When P migration by the interstitial mechanism in RhAl (Pm-3m) is calculated with RPBE on rescaled r2SCAN geometries (remark: not checked against measurements; the small cell strains the interstitial, raising its energy; the small cell strains the saddle, raising its energy), the migration energy for three-dimensional diffusion excluding zero-point energy is 0.55 eV and the energy barrier to diffusion in 3D with zero-point vibrational energy from r2SCAN is 0.53 eV. We ran r2SCAN+rVV10 on rescaled r2SCAN geometries on F_i migration in orthorhombic Mo2C (Pbcn) (remark: not checked against measurements) and found that its migration energy for three-dimensional diffusion excluding zero-point energy is 1.95 eV and its energy barrier to diffusion in 3D with zero-point vibrational energy from r2SCAN is 1.97 eV. We ran PBEsol on rescaled r2SCAN geometries on B migration by the interstitial mechanism in Pd2Si (P-62m) (remark: not checked against measurements) and found that its migration energy for three-dimensional diffusion excluding zero-point energy is 1.38 eV and its energy barrier to diffusion in 3D with zero-point vibrational energy from r2SCAN is 1.37 eV. When Br_i migration in cubic CoSi (P213) (via a kick-out step in which Br replaces a lattice Co atom) is calculated with PBEsol on rescaled r2SCAN geometries (remark: not checked against measurements; the small cell strains the interstitial, raising its energy; the small cell strains the saddle, raising its energy; an unconverged hop may be higher), the migration energy for three-dimensional diffusion excluding zero-point energy is 0.99 eV and the energy barrier to diffusion in 3D with zero-point vibrational energy from r2SCAN is 0.99 eV. We ran PBEsol on rescaled r2SCAN geometries on Br_i migration in cubic WN (Pm-3m) (stable configuration: substitutional Br on the N sublattice plus the ejected N atom) (remark: not checked against measurements; the lowest interstitial has a host atom off its site, which may take a high barrier to reach; in the undisturbed crystal it would dissolve less, bind to vacancies much more strongly and perhaps move faster; the small cell strains the interstitial, raising its energy; a lower path may have been missed) and found that its migration energy for three-dimensional diffusion excluding zero-point energy is 4.42 eV and its energy barrier to diffusion in 3D with zero-point vibrational energy from r2SCAN is 4.42 eV. When B migration by the interstitial mechanism in TiAlN2 (I41/amd) (on the way B takes a site of N and pushes that atom out) is calculated with r2SCAN+rVV10 on rescaled r2SCAN geometries (remark: not checked against measurements), the migration energy for three-dimensional diffusion excluding zero-point energy is 0.94 eV and the energy barrier to diffusion in 3D with zero-point vibrational energy from r2SCAN is 0.88 eV. We ran RPBE on rescaled r2SCAN geometries on Cl_i migration in hexagonal AlTi2C (P63/mmc) (remark: not checked against measurements; a lower path may have been missed) and found that its migration energy for three-dimensional diffusion excluding zero-point energy is 4.52 eV and its energy barrier to diffusion in 3D with zero-point vibrational energy from r2SCAN is 4.51 eV.